Calculated properties

When Hf$_{4}$AlSiC$_{2}$ in P-6m2 (keeping the Ti$_{4}$AlSiC$_{2}$ lattice) is calculated with PBEsol, the resistivity from phonons at 300 K (in the basal plane) is 13.45 μΩ cm, the resistivity from phonons at 300 K (along c) is 18.01 μΩ cm, the electron-phonon coupling constant λ is 0.250 and the electrons' mean free path at 300 K is 10.73 nm.

We ran PET-OMAD-S+D3(BJ) (machine-learned potential) on CsRb$_{2}$Au$_{3}$As$_{2}$ in R-3m (remark: without LO-TO splitting) and found that its highest zone-center phonon is 235 cm⁻¹.

When SrCaPt$_{3}$Zn in R3m (uniaxial strain ε = -1.5% along [1-100]) is calculated with r2SCAN, the mean transverse strain is 0.431 %.

When SrRhGa in P4/nmm ((001)-plane biaxial strain: +1.5%) is calculated with HSE06, the density of states within about 0.2 eV of the Fermi level is 0.146 states/eV per atom, the energy relative to the unstrained cell is 4.591 meV/atom and the mean in-plane stress, positive in tension is 2.097 GPa.